## NbIr (P4/mmm)
HISS results
calculated band gap: 0.00 eV
experiment: NbIr (phase not stated): band gap = 0 eV (a metal, no gap)

## Cs4Ag2PBi (Amm2), neutral Bi-on-Ag antisite, 32-atom cell
PBEsol results
calculated widest gap near the Fermi level: 0.455 eV
calculated gap between filled and empty levels: 0.455 eV

## Hf3CrAl2C2 (P3m1), neutral vacant aluminum site (12-fold site), pure-element reservoirs, 32-atom supercell
PBEsol results
formation energy: 2.95 eV

## In4GaTe3Se2 (Cm), neutral vacant selenium site (next to 3 Ga and 3 In), cell size N_atoms = 30
PBEsol results
mean outward shift of the defect site's first shell of neighbours: -0.314 Å
largest shift of a host atom: 0.647 Å

## CrSb3S8 (R-3m)
r2SCAN+rVV10 results
formation energy: -0.46 eV/atom

## CoCu2 (P2/m), (001) surface, 18.5 Å film
r2SCAN results
mean distance to the nearest neighbour: 2.425 Å
distance between the film's outermost nuclei: 16.62 Å
shortest distance between two atoms: 2.349 Å

## Hf2PtGa2 (C2/m)
PBEsol results
bulk modulus: 150 GPa

## Pt4Ni5, slab cut parallel to the (100) plane, roughly 8 Å in thickness, a {110} face of the cubic parent, outermost nickel substituted with iron
optPBE-vdW results
density of states within about 0.2 eV of the Fermi level: 1.138 states/eV per atom
spin polarisation near the Fermi level: -40.11 %
largest spin moment on one atom: 3.010 μB

## ScHfTe4 (P2/m), titanium-for-hafnium substitution, 1 of 4 replaced
r2SCAN+D3(BJ) results
substitution energy: 0.58 eV

## La6Sb2AsTe3 (P-1), neutral vacant tellurium site (site 2 of 2), cell size N_atoms = 36
r2SCAN results
mean outward shift of the defect site's first shell of neighbours: -0.004 Å
largest shift of a host atom: 0.038 Å

## UCuC2 (P4/nmm), (100) slab, 3.5 Å thin film
r2SCAN results
remark: doubtful: it includes the strain energy of another functional's geometry
surface energy: 2.02 J/m2

## Nb3FeCu (Fmmm)
PBEsol results
volume: 15.5 Å³/atom